Calculated properties

When aqueous-phase [CdF(H2O)5]+ (octahedral, S = 0) is calculated with B3LYP-D4/C-PCM with no outer waters, the bond length from Cd to F is 2.137 Å, the shortest bond length from Cd to water is 2.357 Å and the longest bond length from Cd to water is 2.378 Å.